Simulation summary

Ni4N (Pm-3m), +2.4% biaxial strain in the (001) plane; HSE06 (remark: doubtful: the cells may be in different spin or electronic states, so their differences needn't come from the stated change); net moment 0.58 μB/atom